Simulation summary

With HSE06, we obtain for La2AgInSe3S2 (space group Cmc21) a calculated least direct gap of 0.99 eV.

With r2SCAN+rVV10, we obtain for Ba2SrCl6 (space group P-6) a magnetic moment of 0.00 μB/atom.